First-principles data

| Compound | Space group | System | Theory | Remark | Result |
|---|---|---|---|---|---|
| cubic cesium hexabromotungstate(IV) | Fm-3m, cubic | - | r2SCAN+U+rVV10 | without LO-TO splitting | top optical phonon 209 cm-1 |
| orthorhombic Zn2PN3 | Cmc2_1, orthorhombic | - | DFT-r2SCAN | - | compliances at 0 K (S11) 3.57 1/TPa; compliances at 0 K (S22) 3.80 1/TPa; compliances at 0 K (S33) 3.18 1/TPa; compliances at 0 K (S12) -1.16 1/TPa; compliances at 0 K (S13) -0.63 1/TPa; compliances at 0 K (S23) -0.85 1/TPa |
| tetragonal BiAlTeCl4 | I-4, tetragonal | - | r2SCAN and r2SCAN+rVV10 | signs depend on the cell's orientation | electrons' part of the Pockels coefficient (r13) 0.48 pm/V; electrons' part of the Pockels coefficient (r51) 0.49 pm/V; electrons' part of the Pockels coefficient (r41) 0.12 pm/V; electrons' part of the Pockels coefficient (r63) 0.12 pm/V |
| orthorhombic CaPdPt2O6 | Cmmm, orthorhombic | at a temperature of 300 K | DFT-r2SCAN | - | median free path (heat carriers) 170 nm; median speed (heat carriers) 3.1 km/s; median lifetime (heat carriers) 44 ps |
| orthorhombic Rb2CdO2 | Pbcn, orthorhombic | - | DFT-HSE06 | - | electronic permittivity 3.23; refractive index 1.80; birefringence 0.158; reflectance below the gap 0.081; electronic polarisability 10.8 Å³ per formula unit |
| cubic potassium fluoride | Fm-3m, cubic | - | DFT-r2SCAN | - | mean phonon frequency (K) 140 cm-1; mean phonon frequency (F) 192 cm-1 |
| orthorhombic TiGe | Pnma, orthorhombic | - | DFT-r2SCAN | - | phonon energy below which half of the resistivity at 77 K lies 17 meV |
| monoclinic Zn2AlAsO6 | C2/c, monoclinic | at a temperature of 600 K | DFT-r2SCAN | - | frequency below which heat is carried in 100 nm grains (50%) 75 cm-1; frequency below which heat is carried in 100 nm grains (90%) 279 cm-1 |
| triclinic Y4Zr3O12 | P1, triclinic | - | DFT-r2SCAN | - | largest Pockels coefficient 3.34 pm/V; largest n3r 29.9 pm/V; largest n3r over the permittivity along the field 1.26 pm/V |
| tetragonal Ta2Rh2InSb | I-42d, tetragonal | p-type carriers | r2SCAN + spin-orbit coupling | The undoped crystal's own electrons and holes change the coefficient by 10 μV/K or more up to 10¹⁹ per cm³ at 900 K, and the second set's often at heavier doping and lower temperature too. Those values hang on the gap, and on giving electrons and holes the same relaxation time. HSE06 gives these bands a gap of 1.21 eV | Seebeck coefficient at 300 K (doping 1e+18 per cm³) 480 μV/K; Seebeck coefficient at 300 K (doping 1e+19 per cm³) 288 μV/K; Seebeck coefficient at 300 K (doping 1e+20 per cm³) 128 μV/K; Seebeck coefficient at 300 K (doping 1e+21 per cm³) 47 μV/K |
| orthorhombic Dy(SeO3)Cl | Pnma, orthorhombic | - | DFT-r2SCAN | - | rms displacement along one axis at 0 K (Dy) 0.033 Å; rms displacement along one axis at 0 K (Se) 0.040 Å; rms displacement along one axis at 0 K (Cl) 0.066 Å; rms displacement along one axis at 0 K (O) 0.065 Å |
| K2S2O7 | C2/c | - | DFT-r2SCAN | - | isochoric specific heat at 298 K 0.734 J/(g K) |
| Ho2O2(SO4) | C2/c | holes | DFT-HSE06 | - | Seebeck coefficient at 900 K (doping 1e+18 per cm³) 847 μV/K; Seebeck coefficient at 900 K (doping 1e+19 per cm³) 649 μV/K; Seebeck coefficient at 900 K (doping 1e+20 per cm³) 450 μV/K; Seebeck coefficient at 900 K (doping 1e+21 per cm³) 250 μV/K |
| hexagonal Ba3CaFe2O9 | P6_3/mmc, hexagonal | - | r2SCAN+U | - | rms displacement at 298 K (O, c) 0.091 Å; rms displacement at 298 K (O, perpendicular to c) 0.092 Å |
| orthorhombic Ba4In6O13 | Iba2, orthorhombic | electron carriers | HSE06 + spin-orbit coupling | - | Seebeck coefficient at 300 K (doping 1e+18 per cm³) -338 μV/K; Seebeck coefficient at 300 K (doping 1e+19 per cm³) -155 μV/K; Seebeck coefficient at 300 K (doping 1e+20 per cm³) -42 μV/K |
| monoclinic Ag3Ga(PO4)2 | C2/m, monoclinic | electron carriers | r2SCAN + spin-orbit coupling | - | Seebeck coefficient at 600 K (doping 1e+18 per cm³) -497 μV/K; Seebeck coefficient at 600 K (doping 1e+19 per cm³) -302 μV/K; Seebeck coefficient at 600 K (doping 1e+20 per cm³) -127 μV/K |